non-crystalline SiO2 with 4.1 surface OH groups per square nanometer, reaction [C4H11O2Si]* + Mo(CO)6 → [C4H11O2Si]Mo(CO)5* + CO at a full inhibitor layer of butyltrihydroxysilane (bound by Si(nBu)(OH)3 + H* → SiC4H11O2* + H2O; 2.8 per nm²), 1.45 nm² periodic slab, gas held at 10 Pa
functional: transition-state theory on ωB97M-V//r²SCAN+rVV10
remark: not checked against measurements; an unconfirmed saddle; one patch of a glass that a learned potential made; the separated products may be too high; the slab has a lower form; with estimated vibrations
log10 of the net rate per site in s⁻¹ at 150 °C, ignoring competing reactions: -8.7
log10 of the net rate per site in s⁻¹ at 250 °C, ignoring competing reactions: -7.0
log10 of the net rate per site in s⁻¹ at 350 °C, ignoring competing reactions: -5.9